Task: estimate the hybrid DFT (HSE06) result for a N vacancy defect next to a B vacancy defect in c-boron nitride (defect charge +2, total spin 1, approximate point group C3v).
Answer: total spin population on the B atoms -0.04 electrons and total spin population on the N atoms 2.04 electrons

Q: What does r2SCAN on HSE06 geometries give for B on Ga's site in wurtzite GaN (P63mc) (charge +1, spin 1/2, about C3v symmetry)?
A: The total spin population on the B atoms is 0.00 electrons, the total spin population on the Ga atoms is -0.02 electrons and the total spin population on the N atoms is 1.02 electrons.

Task: estimate the hybrid DFT (HSE06) result for a C-for-O substitution next to a B-for-Si substitution in alpha-quartz silicon dioxide (#154) (spin-1/2 center with charge 0 and roughly C1 symmetry).
Answer: total spin population on the B atoms 0.01 electrons, total spin population on the C atoms 0.74 electrons, total spin population on the O atoms 0.21 electrons and total spin population on the Si atoms 0.04 electrons

Q: What does r2SCAN on HSE06 geometries give for B on Si's site next to interstitial Fe in diamond cubic Si (Fd-3m) (charge 0, spin 3/2, about C3v symmetry)?
A: The total spin population on the B atoms is 0.04 electrons, the total spin population on the Fe atoms is 2.52 electrons and the total spin population on the Si atoms is 0.44 electrons.

Task: estimate the r2SCAN on HSE06 geometries result for a Si vacancy defect next to a B-for-Si substitution in zinc-blende SiGe (atomically ordered alloy, nearly Cs-symmetric defect with q = 0 and S = 1/2).
Answer: total spin population on the B atoms 0.01 electrons, total spin population on the Ge atoms 0.69 electrons and total spin population on the Si atoms 0.30 electrons

Task: estimate the DD-PBE0 on HSE06 geometries result for a C-for-Si substitution next to a B-for-Si substitution in β-silicon nitride (+1 charge state, spin-1, near-Cs symmetry).
Answer: total spin population on the B atoms -0.02 electrons, total spin population on the C atoms 0.00 electrons, total spin population on the N atoms 2.00 electrons and total spin population on the Si atoms 0.02 electrons

Task: estimate the r2SCAN on HSE06 geometries result for a B-for-C substitution next to a B-for-C substitution in 4H-silicon carbide (#186) (4H polytype, charge -1, spin 1/2, on the quasi-cubic site of C and the quasi-cubic site of C, about Cs symmetry).
Answer: total spin population on the B atoms 0.45 electrons, total spin population on the C atoms 0.30 electrons and total spin population on the Si atoms 0.25 electrons

Task: estimate the PBEsol on HSE06 geometries result for B on Si's site in Si2N2O (Cmc21) (charge +1, spin 1, about C1 symmetry).
Answer: total spin population on the B atoms -0.01 electrons, total spin population on the N atoms 1.72 electrons, total spin population on the O atoms 0.29 electrons and total spin population on the Si atoms 0.01 electrons

Q: What does hybrid DFT (HSE06) give for B on Ge's site in α-quartz GeO2 (P3121) (charge +1, spin 1, about C1 symmetry) (remark: a lower, rearranged state exists)?
A: The total spin population on the B atoms is -0.04 electrons, the total spin population on the Ge atoms is -0.02 electrons and the total spin population on the O atoms is 2.06 electrons.